First-principles data

a free-standing (111) film of 5 cation layers cut from polar orthorhombic (Pca21) HfO2, polar axis c, with 1 × (F⁻ added on the positive face and H⁺ added on the negative face) per 45 Å² cell
functional: PBEsol on r²SCAN+rVV10 geometries
remark: not checked against measurements
surface formation energy (mean of both faces, relative to the crystal and free HF at 0 K): 0.9 J/m²
excess energy over the bulk monoclinic (P21/c) polymorph and free HF molecules at 0 K: 317.9 meV per cation
E(parent bulk) − E(monoclinic P21/c bulk): 60.0 meV per cation
formation energy per pair of surface charges from the clean film and HF (negative when energetically favoured): -2.815 eV

rock salt AlN with Zn on 6.25% of the cation sites and W on 2.08% of the cation sites, stress-free, one quasi-random Al44Zn3WN48 cell
functional: HSE06 on r²SCAN+rVV10 geometries
remark: this method missed its lab check
calculated band gap (counting any defect levels): 2.3 eV

alpha-aluminium oxide (#167), lithium on the aluminum site
functional: DD-RSH-CAM
shortest Li–O separation, defect charge -1: 1.83 angstrom
off-center displacement of Li (charge state -1): 0.29 angstrom
shortest Li–O separation, defect charge -2: 1.92 angstrom
off-center displacement of Li (charge state -2): 0.15 angstrom

a-SiO₂ slab with 4.1 surface OH per nm², bis(ethylcyclopentadienyl)ruthenium adsorbed on a full inhibitor layer of butanoic acid (bound by nPrCOOH + OH* → C4H7O2* + H2O; 3.4 per nm²), less one molecule per cell,, 1.45 nm² supercell, gas pressure 10 Pa
functional: transition-state theory on optB88-vdW//r²SCAN+rVV10
remark: not checked against measurements; one patch of a glass that a learned potential made; the slab has a lower form; with estimated vibrations
lg θ_eq for molecular adsorption at 250 °C, with no reactions considered: -5.0

bare C54-phase TiSi₂(001), reaction Hf(NMe2)4 → C8H23HfN4* + H* (by C-H scission; Hf(NMe2)4 = tetrakis(dimethylamido)hafnium) at a full inhibitor layer of 3-hexyne (bound by hexyne → C6H9* + H*; 2.6 per nm²), 1.57 nm² supercell, gas pressure 10 Pa
functional: transition-state theory on optB88-vdW//r²SCAN+rVV10
remark: not checked against measurements; a product has no bond to the surface, and might desorb; assumes that the H is carried off; the slab has a lower form; with estimated vibrations
common logarithm of the net per-site reaction rate in s⁻¹ at 150 °C, competition from other reactions ignored: -17.0
common logarithm of the net per-site reaction rate in s⁻¹ at 250 °C, competition from other reactions ignored: -15.2
common logarithm of the net per-site reaction rate in s⁻¹ at 350 °C, competition from other reactions ignored: -13.9

nickel monosilicide (#62), MnP-type, b < a < c, uniaxial compression along [010], all other stress components relaxed
functional: r²SCAN
remark: not well converged with the k-mesh, so an early peak may not be real
compressive Cauchy stress at a compressive strain of 6%: 2.62 GPa

gas-phase dissociative ionization e⁻ + TiCpH3 → TiH3⁺ (rearranged) + Cp + 2 e⁻
functional: PBE0-D3(BJ)//ωB97X-D3(BJ)
remark: not checked against measurements
0 K thermochemical threshold energy: 10.91 eV

amorphous In-Ga-O with In:Ga = 2:1, Ga atom (neighbours O at 1.85, 1.90, 1.93, 1.94 and 2.02 Å; nearest metal In at 3.02 Å; 2.66 Å from the defect) at interstitial H (charge 0; as H on metal; nearest metals In at 2.1 Å, Ga at 2.7 Å, In at 2.8 Å, In at 3.2 Å and Ga at 3.2 Å)
functional: HSE06 on r²SCAN geometries
remark: a learned potential made the glass; the structure isn't a minimum in HSE06; this form is never the stable one in HSE06
s contribution to the local spin moment in the PAW sphere: -0.002 electrons
atomic p spin population (PAW sphere): -0.003 electrons
l = 2 spin population in the atom's PAW augmentation sphere: 0.000 electrons

one added water molecule (whole or as two hydroxyls) in amorphous In2O3, at a site beside a void where it rests at charge 0 as two hydroxyls, with O bonded to In at 2.18 Å, In at 2.22 Å, In at 2.27 Å, and O bonded to In at 2.19 Å, In at 2.20 Å, In at 2.35 Å
functional: DD-PBE0
remark: a learned potential made the glass; not checked against measurements, and a related check on crystals missed; one site in one model
energy of the dissociated state (two OH groups) relative to the molecular state: -0.11 eV

aqueous cleavage of the Si-O bond of Si(CH2Cl)(OH)2-OSiH3 (a cluster model of a low-k film or a silane's monolayer) by water, 3 additional explicit water molecules, pure water, associative mechanism
functional: r²SCAN-D4/SMD//B3LYP-D4
remark: this method missed its lab check; in ωB97M-V/SMD it lies below a neighboring minimum, so is no barrier from that side
Gibbs free energy of the first transition state (Si-O bond formation and 2 H transfers) relative to the separated reactants at 25 °C: 70.3 kJ mol⁻¹
relative free energy of the second transition structure (H transfer) at 25 °C, with the sum of the isolated reactants set to zero: 68.0 kJ mol⁻¹
ΔG(TS3, Si–O cleavage) vs. separated reactants at 25 °C: 74.3 kJ mol⁻¹

Y₄RuCd (#216), r²SCAN geometry
functional: HSE06 + Boltzmann transport with a constant mean free path
remark: the same calculation in r2SCAN missed its lab check
normal Hall coefficient at 295 K (low field, negative for n-type conduction): -1.24 ×10⁻¹⁰ m³/C

reaction of [MoO₂(OH)₂(H₂O)] with C₆H₅NO₂ in water to give [MoO₂(C₆H₄NO₂)(OH)(H₂O)] and H₂O, ligand, in any protonation state: picolinate
functional: DLPNO-CCSD(T)/CBS//B3LYP-D4 plus ωB97M-V/SMD solvation with no outer waters
remark: not checked against measurements, and ωB97M-V/SMD's mean absolute error on binding constants is 8.1 log units
log_10 K (25 °C): 7.6

Cu_5 on clean NiAl(110), no reaction with the surface
functional: r²SCAN+rVV10
remark: this method missed its lab check
energy of the heaped or upright form less the flat-lying form: 0.60 eV

adsorbed Al(C₂H₅)₂Br on Al/Sc-terminated Al₃Sc(111)
functional: rev-vdW-DF2
remark: some starts fell apart, so it may be short-lived
shortest bond from adsorbate Al to surface Al: 2.89 angstrom
nearest surface Sc distance from adsorbate Al: 3.28 angstrom
nearest surface Sc distance from adsorbate Br: 2.70 angstrom
intra-adsorbate Al–Br bond length: 2.48 angstrom
intra-adsorbate Al–C bond length: 2.01 angstrom
d(C–C) in the adsorbate: 1.53 angstrom

Ni(CO)4 adsorbed on Si-terminated NiSi2(111)
functional: RPBE//rev-vdW-DF2
remark: the same calculation in rev-vdW-DF2 missed its lab check
adsorption energy E_ads (negative = bound): 0.20 eV
formation energy (reference phases: Ni(s), CH₄(g), H₂O(g), H₂(g)): 8.42 eV

asymmetric 43.1° grain boundary (3 -15 5)/(13 -9 3) (Σ37) in fcc Cu
functional: GGA-PBEsol
remark: not checked against measurements
excess energy of the grain boundary per unit area: 1.11 J/m²

asymmetric 44.4° grain boundary (1 -11 5)/(-1 -1 1) (Σ21) in fcc Ir
functional: r²SCAN
excess volume per area, ΔV/A: 0.34 angstrom
smallest distance between two Ir atoms: 2.46 angstrom

cubic Y2O3 (Ia-3), vacancy of O, net spin 0 μB at charge +2 and 1 μB at charge +1
functional: DD-r²SCAN
remark: such barriers missed their lab check, and real ones can be far lower
Marcus-theory energy barrier to electron capture, initial charge +2: 1.03 eV

adsorbed Al(CH₂CHCH₂)(N(CH₃)₂)2 on CoAl(110) (Al/Co termination)
functional: rev-vdW-DF2
remark: this method missed its lab check on binding energies; the program warned about an electronic state
G_ads (harmonic), 10 Pa, 200 °C: -1.63 eV
G_ads (harmonic), 10 Pa, 300 °C: -1.26 eV
G_ads (harmonic), 10 Pa, 400 °C: -0.89 eV

bixbyite-In₂O₃(001)/a-Al₂O₃ heterostructure, mean line of the regular Al atoms inside the amorphous Al2O3 in a stack
functional: PBEsol on HSE06 geometries
remark: one small model of the interface; the frozen core made Al's shifts 12% off in test molecules
standard deviation of the initial-state Al 2p core-level shift across atoms: 0.36 eV

monoclinic HfO₂(010) sandwiched between TiN(001) electrodes with an excess of 3.7 O atoms/nm², O atom (bonded to 1 Ti at 1.93 Å and 2 Hf at 2.13 to 2.25 Å; 3.1 Å from the defect's centre; 2.1 Å into the monoclinic HfO2(010) from the electrode's outer plane) at O on N's site (in the electrode's outer plane) in a stack
functional: LAK ΔSCF on r²SCAN geometries
remark: atoms' shifts narrowly missed their lab check; one small model of the interface; the shift's zero is unsure by a few tenths of an eV
O 1s binding energy shift referenced to the average in defect-free monoclinic HfO₂(010) at 3–5.5 Å from the metal: -0.49 eV

elemental silicon, hydrogen–carbon defect pair (Hᵢ–C_Si), charge 0, spin 1/2, about C3v symmetry, nucleus: Si with 4 Si at 2.35 to 2.36 Å, 5.68 Å from the atom with the most spin, mean of 3 alike
functional: PBEsol on HSE06 geometries
Voronoi atomic spin population ρ: 0.021 electrons

adsorbate-free Mo (110) facet, C atom (bonded to 3 H and C; one of 3 alike) of intact adsorbed (2,4-dimethylpentadienyl)(ethylcyclopentadienyl)ruthenium, adsorbed at a surface density of 0.89 × 10¹⁴ per cm²
functional: r²SCAN ΔSCF on r²SCAN+rVV10 geometries
remark: its lab check passed, but had no case like this; partly dissociated, with a bond stretched by over 18%; the hole is probably overscreened in this small cell; a charge-transfer final state, so the main line may lie higher
C 1s core-level binding energy relative to E_F (calibrated against one experimental peak): 285.94 eV

4H-SiC (P63mc), Mg on Si's site, on the quasi-cubic site of Si, net spin 3 μB at charge +1 and 2 μB at charge 0
functional: HSE06
(1+/0) CTL above the VBM: 0.32 eV
(1+/0) CTL below the CBM: 2.82 eV

bare (0001) face of ruthenium, MoO2Cl2 adsorbed on a full inhibitor layer of trimethoxy(propyl)silane (bound by Si(nPr)(OMe)3 → SiC6H15O3* + ½ H2; 1.9 per nm²), supercell area of 1.57 nm²
functional: r²SCAN+rVV10
remark: not checked against measurements; it binds more strongly between the inhibitors; the adsorbed precursor is ionized, so this holds only at about one per cell
adsorption energy for molecular (undissociated) adsorption, negative if favorable: -1.01 eV

gas-phase reaction SiCl3(CH2CH2CH3) + SiH3OH → SiCl2(OSiH3)(CH2CH2CH3) + HCl, second reactant: a molecular model of a lone silanol, in its smallest model; surface modeled: silica
functional: transition-state theory with Eckart tunneling on ωB97M-V//ωB97X-D3(BJ)
remark: not checked against measurements; part of the path wasn't followed, so the barrier may be higher
log10 k at 100 °C (high-pressure limit, k in cm³ molecule⁻¹ s⁻¹): -24.3
log10 k at 200 °C (high-pressure limit, k in cm³ molecule⁻¹ s⁻¹): -22.4
log10 k at 300 °C (high-pressure limit, k in cm³ molecule⁻¹ s⁻¹): -21.2
log10 k at 400 °C (high-pressure limit, k in cm³ molecule⁻¹ s⁻¹): -20.3

Al self-diffusion along the coincidence interface of Al(111) with Ti-terminated TiN(111), 13:12 supercell match, relative rotation 16.1°, with the strain (-1.7% and -1.7%) applied to TiN
functional: r²SCAN
remark: this method missed its lab check; an idealized interface
energy of formation of an Al vacancy: 0.60 eV
energy required to form an Al self-interstitial: 1.62 eV

the reaction cyclo[C(CHCH3)CHCHCHCH]* → cyclo[C(CHCH2)CHCHCHCH]* + H* on Ni-terminated δ-Ni2Si(100) (axes b < a < c)
functional: harmonic transition-state theory on r²SCAN+rVV10//rev-vdW-DF2
remark: the same calculation in rev-vdW-DF2 missed its lab check on barriers
log10 of the forward rate constant in s⁻¹ at 200 °C: 6.4
log10 of the forward rate constant in s⁻¹ at 300 °C: 7.5
log10 of the forward rate constant in s⁻¹ at 400 °C: 8.3
log10 of the reverse rate coefficient in s⁻¹ per surface site at 300 °C, for unit coverages of the reacting species: 8.0
log10 of the reactive uptake coefficient per gas-surface collision at T = 300 °C: 0.0

H/O/TiN(111) with a full O layer on the next-layer N sites and an H:O ratio of 1:3, H sitting on O, reaction O-H* + SiMe2(NMe2)2 → O-SiMe2(NMe2)* + HNMe2 (SiMe2(NMe2)2 = bis(dimethylamino)dimethylsilane), 0.93 nm² supercell, gas pressure 10 Pa
functional: transition-state theory on rev-vdW-DF2//r²SCAN+rVV10
remark: this method missed its lab check on sticking probabilities; from a constrained structure, not a true saddle; with estimated vibrations
E_a(from adsorbed state, 250 °C) in the Arrhenius rate law: 1.53 eV
decadic logarithm of the rate coefficient in s⁻¹ for reaction out of the adsorbed state at 250 °C: -1.5
log10 γ (γ = reaction probability per collision) at 250 °C: -10.5

single water molecule incorporated molecularly or as two hydroxyl groups in melt-quenched amorphous InGaZnO₄ (270 K/ps), at a site beside a void where it rests at charge 0 as two hydroxyls, with O bonded to Ga at 2.04 Å, In at 2.15 Å, In at 2.27 Å, and O bonded to Zn at 2.00 Å, In at 2.22 Å, In at 2.35 Å
functional: r²SCAN
remark: a learned potential made the glass; not checked against measurements, and a related check on crystals missed; one site in one model
energy of the dissociated state (two OH groups) relative to the molecular state: -0.34 eV

the gas-phase ion-pair formation e⁻ + ZnCp2 → ZnCp⁺ + Cp⁻ + e⁻
functional: ωB97M-V//ωB97X-D3(BJ)
remark: not checked against measurements
0 K thermochemical threshold energy: 8.18 eV

isolated neutral Li–Mo atom pair, lowest-energy state found, with respect to the isolated atoms
functional: scalar-relativistic Hartree-Fock
remark: not checked against measurements
interaction potential at an internuclear distance of 2.4 Å: 0.321 eV